First-principles data

Within rev-vdW-DF2//r²SCAN+rVV10, the removal of one surface atom as LaBr3(g) on pristine hexagonal-phase La2O3(0001) slab after HBr adsorption at 11.6 per nm² (surface unit cell of 1.20 nm²) (remark: not checked against measurements; a rebuilt layer, which a real surface needn't reach; an upper bound) is found to have a removal energy at the easiest site found, with any ligands taken from the surface of 5.50 eV.
Within PBEsol ΔSCF on r²SCAN+rVV10 geometries, a surface O atom (bonded to 3 Ga; level with the adsorbate-free surface's top heavy atom) beside reacted HCl (split into Cl (on Ga) and H (on O)) on bare (010) face of beta-Ga2O3 (adsorption density 0.73 nm⁻²) (remark: its lab check passed, but had no case like this; the surface is metastable, as it has a lower form; other products may be lower) is found to have an O 1s BE (vs. E_vac of the adsorbate-free surface, one-point calibration to experiment) of 536.63 eV and an EB(O 1s) − EB(substrate O 1s) of 0.21 eV.
An O atom (bonded to 1 In and 2 Ga; 2.65 Å from the defect) at an O vacancy holding one H (charge -1; as H on metal; the missing O was bonded to 1 In and 2 Ga; nearest metals Ga at 1.7 Å, In at 1.8 Å, Ga at 2.1 Å, Ga at 3.0 Å and Ga at 3.5 Å) in amorphous indium gallium zinc oxide with an atomic ratio of In:Ga:Zn = 2:3:1 was studied in HSE06 on r²SCAN geometries (remark: such values missed their lab check; a learned potential made the glass; the structure isn't a minimum in HSE06; metals trap two of the electrons, and in HSE06 such forms are almost never as stable as charge +1; includes a lasting rearrangement of the glass), where its C_Q (e²qQ/h) of ¹⁷O equals 5.11 MHz.
The etch step *NH2 + *NH → *N + NH3(g) (NH3 forming from NH2 and a neighbouring NH; once the site has reacted with 3 HBr) on bare (10-10) surface of AlN (0.93 nm² supercell) was studied in rev-vdW-DF2//r²SCAN+rVV10 (remark: not checked against measurements; a better way to the gas may need less), where its desorption energy E_des of the volatile product equals 1.40 eV.
Within r²SCAN+rVV10, the ligand transfer Cl* + Zn(CH3)2 → CH3* + ZnCl(CH3), which hands CH3 to a top Cu atom (originally bonded to 3 Cl) on (110) CuCl (surface unit cell of 1.60 nm²) (remark: the whole slab distorted, so it may not be the real surface) is found to have a r(C-Cu) at the TS, bond formed of 1.99 angstrom, a r(Zn-Cl) at the TS, bond formed of 2.33 angstrom, a Zn-C separation at the saddle point (bond broken in the reaction) of 2.45 angstrom, a Cl-Cu separation at the saddle point (bond broken in the reaction) of 3.21 angstrom and a ν_imag of the transition state (lower bound) of 66 cm^-1.
Within r²SCAN+rVV10, the 7-cation-layer free-standing (0001) slab of hexagonal wurtzite ZnO (P63mc) (2×2 cell, with 2 × (OH⁻ added on the positive face and H⁺ added on the negative face), doped with 1 In for Zn and 1 N for O per 36 Å² cell, dopants in the outermost cation layer at the polarization's negative face) (remark: not checked against measurements) is found to have a solution energy (taking up bixbyite In2O3 and NH3 and giving off wurtzite ZnO and H2O) of 1.228 eV per In.
Within DFT (PBEsol), Si3N4 (No. 159) (α-Si3N4-type structure, sheared in the [11-20] direction on (0001) planes, other five stress components relaxed) (remark: the same calculation in r2SCAN missed its lab check; the indices depend on the axes' setting, which may be turned 180° about c from the usual one) is found to have a theoretical strength in shear τth (first local maximum of the Cauchy stress) of 42.7 GPa.
Within ωB97M-V//ωB97X-D3(BJ), the gas-phase formation of Mo(CH2CHCH2)3(HCOO) and CH3CHCH2 from Mo(CH2CHCH2)4 and HCOOH by protonolysis is found to have an Eckart transmission coefficient for the highest-energy transition state at 100 °C of 4.1, an Eckart transmission coefficient for the highest-energy transition state at 200 °C of 2.2, an Eckart transmission coefficient for the highest-energy transition state at 300 °C of 1.7 and an Eckart transmission coefficient for the highest-energy transition state at 400 °C of 1.5.
Within HSE06 on r²SCAN geometries, the recoil ejection of F from the surface of initially bare α-Al2O3(0001), then modified (added HF: 0.7 per nm²) (topmost F, bonded to 1 surface Al atom, initial velocity along the outward normal, 1.37 nm² supercell, T = 0 K) (remark: not checked against measurements) is found to have an energy to remove a neutral F atom to infinity without relaxation of 7.14 eV.
Cleavage on the (0001) plane of ZnS (P63mc) (wurtzite structure, cut between atomic planes 2.34 Å apart, with Zn outermost on one side and S on the other) was studied in HSE06 on r²SCAN geometries (remark: not checked against measurements; may depend on the slab's thickness), where its relaxed W_sep (1×1 cell, total for the two surfaces) equals 3.23 J m-2.
SiH2I2(a) → SiHI2(a) + H(a) on Si-terminated TaSi2(10-12) predosed to a coverage of 15.7 F atoms/nm² (1.53 nm² surface supercell) was studied in RPBE//rev-vdW-DF2 (remark: the layer has a lower arrangement that the search missed; the surface itself rearranges; the layer rearranges into a lower form than its reference; the search may have missed a lower arrangement of the layer; may include a further rebuilding of the surface; it binds differently on the clean surface; the clean surface's value is doubtful), where its change in transition-state energy from the clean surface, with both energies relative to the gas equals 1.91 eV.
w-ZnO:Mn with Mn at 4.17% of cation sites (zero pressure, one Zn46Mn2O48 SQS) was studied in r²SCAN+rVV10, where its effective coordination number (ECN) of Zn equals 4.0, its mean interatomic distance from Zn to its bonded neighbors equals 1.967 angstrom, its effective coordination number (ECN) of Mn equals 4.0, its mean interatomic distance from Mn to its bonded neighbors equals 2.029 angstrom, its effective coordination number (ECN) of O equals 4.0 and its mean interatomic distance from O to its bonded neighbors equals 1.969 angstrom.
The recoil ejection of H from the surface of Si(100)-(2×1), with one H on each dimer atom, then modified (added HF: 3.4 per nm²) (kick along the outward normal to the H atom, which has 1 H-Si bond to the surface and lies 1.92 Å below the highest atom, 1.18 nm² cell at 0 K) was studied in PBEsol on r²SCAN geometries (remark: the same calculation in r2SCAN missed its lab check on differences between elements' cohesive energies), where its energy to remove a neutral H atom to infinity without relaxation equals 3.51 eV.
A Si atom occupying a Sb lattice site in ordered AlSb0.75As0.25 (No. 215) (ordered compound, μi set to the pure elements) was studied in rev-vdW-DF2 with HSE06 band edges (remark: not checked against measurements), where its midgap formation energy equals 0.71 eV and its lowest-formation-energy charge state at midgap equals -1 e.
hfac ligand stripping from zinc in Zn(hfac)* on Cu(111), with Zn and hfac both remaining adsorbed (hfac: hexafluoroacetylacetonate) was studied in rev-vdW-DF2 (remark: this method puts whole depositions too far uphill), where its ΔrE for separately adsorbed species equals 0.82 eV.
C2 adspecies on the Al termination of NiAl(100) was studied in rev-vdW-DF2, where its net Bader charge of the adsorbate equals -2.64 e, its adsorbate-induced work function change, one adsorbate per 1.0 nm² equals 0.25 eV and its wavenumber of the stiffest harmonic adsorbate mode equals 1247 cm^-1.